Simulation summary

- C-type Y2O3, Hf-on-Y substitution next to an O interstitial, charge 0, spin 1/2, on the Y site with 6 O at a mean 2.28 Å, about C1 symmetry, nucleus: O with 1 O at 2.16 Å, 1 Hf at 2.18 Å and 3 Y at 2.27 to 2.49 Å, 2.16 Å from the atom with the most spin: DD-PBE0 on HSE06 geometries (remark: this charge is never the stable one) Fermi contact hyperfine coupling a_iso of ¹⁷O -72.6 MHz, electron–nuclear dipolar coupling constant T for ¹⁷O (A∥ = A_iso + 2T) -55.9 MHz, quadrupolar coupling constant χ of oxygen-17 -4.99 MHz, net unpaired spin inside the atomic Voronoi polyhedron 0.344 electrons
- monoclinic ZrO2 (P21/c), Au on Zr's site, charge +2, spin 1/2, about C1 symmetry, nucleus: O with 4 Zr at 2.16 to 2.28 Å, 2.54 Å from the atom with the most spin: r2SCAN on HSE06 geometries (remark: in a test radical the isotropic part was over 25% off the all-electron value) Fermi contact hyperfine coupling a_iso of ¹⁷O -7.90 MHz, electron–nuclear dipolar coupling constant T for ¹⁷O (A∥ = A_iso + 2T) -6.19 MHz
- monoclinic HfO2 (P21/c), La-on-Hf substitution next to a W-on-Hf substitution, charge -1, spin 1, about C1 symmetry, nucleus: O with 1 W at 2.00 Å, 1 Hf at 2.03 Å and 1 La at 2.41 Å, 2.0 Å from the atom with the most spin: r2SCAN on HSE06 geometries (remark: in a test radical the isotropic part was over 25% off the all-electron value) Fermi contact hyperfine coupling a_iso of ¹⁷O -3.28 MHz, electron–nuclear dipolar coupling constant T for ¹⁷O (A∥ = A_iso + 2T) -2.41 MHz
- HfZrO4 (Pc), La-on-Hf substitution next to a Ti-on-Hf substitution, polar orthorhombic phase, Hf and Zr in alternate (001) planes, charge 0, spin 1/2, about C1 symmetry, nucleus: O with 1 Hf at 2.13 Å, 1 Ti at 2.16 Å, 1 O at 2.23 Å and 1 Zr at 2.26 Å, with the most spin: r2SCAN on HSE06 geometries (remark: a lower, rearranged state exists; in a test radical the isotropic part was over 25% off the all-electron value) Fermi contact hyperfine coupling a_iso of ¹⁷O -90.9 MHz, electron–nuclear dipolar coupling constant T for ¹⁷O (A∥ = A_iso + 2T) -90.6 MHz
- sapphire (Al2O3), S-on-O substitution, charge +1, spin 1/2, about C2 symmetry, nucleus: O with 4 Al at 1.87 to 2.00 Å, 2.67 Å from the atom with the most spin, mean of 2 alike: PBEsol on HSE06 geometries (remark: this charge is never the stable one) Fermi contact hyperfine coupling a_iso of ¹⁷O -5.30 MHz, electron–nuclear dipolar coupling constant T for ¹⁷O (A∥ = A_iso + 2T) -8.30 MHz, quadrupolar coupling constant χ of oxygen-17 2.21 MHz, net unpaired spin inside the atomic Voronoi polyhedron 0.051 electrons
- beta-Ga2O3 (C2/m), Ca on Ga's site next to Ge on Ga's site, charge +1, spin 1/2, on the Ga site with 4 O at a mean 1.84 Å and the Ga site with 6 O at a mean 2.00 Å, about C1 symmetry, nucleus: O with 3 Ga at 1.85 to 1.96 Å, 2.74 Å from the atom with the most spin: DD-PBE0 on HSE06 geometries Fermi contact hyperfine coupling a_iso of ¹⁷O -9.44 MHz, electron–nuclear dipolar coupling constant T for ¹⁷O (A∥ = A_iso + 2T) -7.52 MHz, quadrupolar coupling constant χ of oxygen-17 6.86 MHz, net unpaired spin inside the atomic Voronoi polyhedron 0.040 electrons
- HfSiO4 (I41/amd), P on Si's site next to P on Si's site, charge +1, spin 1/2, about C1 symmetry, nucleus: O with 1 P at 1.61 Å and 2 Hf at 2.23 to 2.28 Å, 1.61 Å from the atom with the most spin: DD-PBE0 on HSE06 geometries (remark: this charge is never the stable one) Fermi contact hyperfine coupling a_iso of ¹⁷O -16.4 MHz, electron–nuclear dipolar coupling constant T for ¹⁷O (A∥ = A_iso + 2T) -3.96 MHz, quadrupolar coupling constant χ of oxygen-17 -5.94 MHz, net unpaired spin inside the atomic Voronoi polyhedron 0.023 electrons
- α-quartz GeO2 (P3121), F-on-O substitution next to an Y-on-Ge substitution, charge -1, spin 1/2, about C1 symmetry, nucleus: O with 2 Ge at 1.74 to 1.79 Å, 1.79 Å from the atom with the most spin: r2SCAN on HSE06 geometries (remark: this charge is never the stable one; in a test radical the isotropic part was over 25% off the all-electron value) Fermi contact hyperfine coupling a_iso of ¹⁷O -98.3 MHz, electron–nuclear dipolar coupling constant T for ¹⁷O (A∥ = A_iso + 2T) -24.9 MHz
- MgO, N-on-O substitution next to a vacant Mg site, charge -1, spin 1, about C2v symmetry, nucleus: O with 6 Mg at 2.09 to 2.11 Å, 3.01 Å from the atom with the most spin, mean of 2 alike: DFT-HSE06 Fermi contact hyperfine coupling a_iso of ¹⁷O 1.35 MHz, electron–nuclear dipolar coupling constant T for ¹⁷O (A∥ = A_iso + 2T) -0.14 MHz, net unpaired spin inside the atomic Voronoi polyhedron -0.003 electrons, p-orbital spin population in the atom's PAW sphere -0.002 electrons